r2SCAN (VASP) gives Pb_Ru at the ISF on the (111) plane in ruthenium metal (Fm$\bar{3}$m, no. 225) (remark: this method missed its lab check; the reference site may not be converged) a Δγ per 1% of sites (dilute random solution estimate) of 47.9 mJ/m².
r2SCAN+rVV10 gives Na/Ga co-substituted wurtzite ZnO with cation-site fractions of 25% Na and 25% Ga (stress-free, one quasi-random Zn24Na12Ga12O48 cell, single domain) (remark: not checked against measurements; the gap is narrow, which makes responses unsure) a stress-form piezoelectric constant (e33) of 1.24 C m⁻², a stress-form piezoelectric constant (e31) of -0.55 C m⁻², a stress-form piezoelectric constant (e15) of -0.46 C m⁻² and an e31,f piezoelectric coefficient of a substrate-clamped film of -1.24 C m⁻².
r2SCAN+rVV10 gives CO2 adsorbed on bare Mo(110) (coverage 0.89 per nm², reacted: split into O (on Mo) and CO (on Mo), 1 C-O bond opened) (remark: this method missed its lab check; other products may be lower) an adsorption energy with surface reaction, referenced to the gas-phase molecule (exothermic negative) of -3.40 eV.
HSE06 ΔSCF predicts that an O atom (bonded to 1 Si at 1.63 Å, 1 Al at 2.03 Å and 1 Ga at 2.03 Å; bonded to the added Si; 0.9 Å into the amorphous InGaZnO4 from the interface) at Si on Ga's site with added H (charge +2; 2.2 Å into the amorphous InGaZnO4 from the interface) in a stack of Al$_{2}$O$_{3}$ on InGaZnO$_{4}$ (both amorphous) (remark: atoms' shifts narrowly missed their lab check; one small model of the interface; includes a wider rearrangement of the stack) has a change in the same atom's O 1s binding energy on introducing the defect of 1.71 eV.
transition-state theory on r2SCAN-D4//PBE0-D3(BJ) predicts that the gas-phase reaction VOCl3 + HF → VOFCl2 + HCl (remark: not checked against measurements; the barrier from the reactants' complex may be much higher) has a log10 of the pseudo-first-order rate coefficient (s⁻¹) at 200 °C under 100 Pa of the co-reactant of -0.4, a log10 of the pseudo-first-order rate coefficient (s⁻¹) at 300 °C under 100 Pa of the co-reactant of 0.2 and a log10 of the pseudo-first-order rate coefficient (s⁻¹) at 400 °C under 100 Pa of the co-reactant of 0.6.
PBEsol + defect scattering theory gives off-center substitutional S at the Sc site in scandium trialuminide (Pm$\bar{3}$m, no. 221) (remark: not checked against measurements) a dilute-limit defect resistivity per at.% of 21.3 μΩ cm per at.%.
optB88-vdW//rev-vdW-DF2 predicts that the reaction Zn(C2H5)Cl* → Zn(C2H5)* + Cl* on Co(0001) (remark: the same calculation in rev-vdW-DF2 missed its lab check; no saddle, as the path falls straight to the products; a reactant or product has no intact minimum) has an apparent barrier along the proposed path, referenced to the gas-phase reactant of -1.60 eV.
r2SCAN ΔSCF predicts that nitrogen-site fluorine adjacent to nitrogen-site fluorine in gallium(III) nitride (charge +2, atom: F with 3 Ga at 2.03 to 2.11 Å, 1 N at 2.51 Å and 1 F at 2.53 Å, part of the defect) (remark: such values missed their lab check, which had only other elements) has a F 1s XPS chemical shift vs. F on the N site (q = +2) of -0.94 eV, an initial-state contribution to the F 1s core-level shift relative to substitutional F on the N site in charge state +2 of -0.97 eV and a final-state relaxation contribution to the F 1s BE shift (reference: F on the N sublattice at charge +2) of 0.03 eV.